[HSE06] rhombohedral ZnAg2Sr in R-3m, (11-20)-oriented surface, 9.1-Å-thick slab: work function Φ = 3.44 eV
[r2SCAN] Au5Ag4 in I4/mmm, (100) surface, 17.3 Å film: work function Φ = 4.70 eV
[BEEF-vdW] trigonal Cu2AgRu in P3m1, (11-20)-oriented surface, 6.6-Å-thick slab: work function Φ = 4.60 eV
[HISS] hexagonal Cu3YMg3 in P63/m, (0001)-oriented surface, 8.7-Å-thick slab: work function Φ = 3.64 eV
[HSE06] orthorhombic SnIrY in Pnma, (001)-oriented surface, 15.9-Å-thick slab: work function Φ = 3.37 eV
[MGGAC] tetragonal Ir3MoTi4 in I4/mmm, (100)-oriented surface, 10.9-Å-thick slab: work function Φ = 4.73 eV
[HSE03] orthorhombic Ru2YCP in Cmcm, (100)-oriented surface, 7.5-Å-thick slab: work function Φ = 4.05 eV
[SOGGA] rhombohedral Bi2AsSe in R-3m, (11-20)-oriented surface, 10.2-Å-thick slab: work function Φ = 4.20 eV
[WC] tetragonal RhZr2Mg in P4mm, (110)-oriented surface, 4.6-Å-thick slab: work function Φ = 3.29 eV
[PBEsol] tetragonal Zn2Cu4Ca in I4/mmm, (101)-oriented surface, 3.9-Å-thick slab: work function Φ = 4.38 eV
[MS1] ruthenium monoboride, (11-20)-cut slab, approximately 7 Å thick: work function Φ = 4.16 eV
[r2SCAN+D3(BJ)-ATM] cubic AgAuScY in F-43m, (110)-oriented surface, 4.9-Å-thick slab: work function Φ = 3.37 eV
[PBEsol] Ta6Ru5Rh in C2/m, (100) surface, 12.5 Å film: work function Φ = 4.58 eV
[r2SCAN+D3(BJ)-ATM] BaScAu in P4/nmm, (100) surface, 9.6 Å film: work function Φ = 2.47 eV
[PBEsol] tetragonal IrMnBaAs2 in I-4m2, (100)-oriented surface, 5.9-Å-thick slab (remark: not the ground state): work function Φ = 3.24 eV
[PBEsol] orthorhombic Pd2YSi in Pnma, (100)-oriented surface, 3.6-Å-thick slab: work function Φ = 4.08 eV
[HSE06] CuHfSi2, (100)-cut slab, around 7 angstroms thick, outermost copper swapped out for gold: work function Φ = 4.72 eV
[r2SCAN] tetragonal AlGaTi in I41/amd, (001)-oriented surface, 6.0-Å-thick slab: work function Φ = 4.33 eV
[LDA] Nb3Mo2Ru, (010) film, about 14 Å thick ({110} on the underlying cubic axes), with Pt for the outermost Ru: work function Φ = 4.70 eV
[r2SCAN+SOC] rhombohedral CuSr2Si in R3m, (11-20)-oriented surface, 4.2-Å-thick slab: work function Φ = 2.69 eV
[r2SCAN] tetragonal Zn4VTi in P4/mmm, (101)-oriented surface, 10.6-Å-thick slab: work function Φ = 4.40 eV
[HISS] Pt3Pd2, (110) film, about 8 Å thick ({100} on the underlying cubic axes), with Ni for the outermost Pd (remark: doubtful): work function Φ = 5.11 eV
[PBEsol] orthorhombic Al2IrHf in Cmcm, (010)-oriented surface, 14.3-Å-thick slab: work function Φ = 3.73 eV
[HSE12s] tetragonal GaPtBa in P4/nmm, (100)-oriented surface, 6.9-Å-thick slab: work function Φ = 2.82 eV
[MS-PBEl] trigonal tin ditelluride in P-3m1, (0001)-oriented surface, 17.1-Å-thick slab: work function Φ = 4.85 eV
[HSE03] La3ScZn4 in P4/mmm, (110) surface, 4.9 Å film: work function Φ = 3.00 eV
[optB86b-vdW] BaCa6 in R-3, (10-10) surface, 9.5 Å film: work function Φ = 2.80 eV
[r2SCAN] Ga3Pd, (100)-cut slab, approximately 8 Å thick: work function Φ = 4.11 eV
[vdW-DF-cx] ScPdAg in I4mm, (110) surface, 9.7 Å film: work function Φ = 4.00 eV
[HISS] TiErGe, (001)-cut slab, around 8 angstroms thick, outermost erbium swapped out for lanthanum (remark: doubtful): work function Φ = 2.48 eV
[PBEsol] SrYO in C2/m, (001) surface, 7.8 Å film: work function Φ = 2.57 eV
[rMS-RPBEl] Nb4CoAs in P4/mcc, (101) surface, 7.8 Å film: work function Φ = 3.88 eV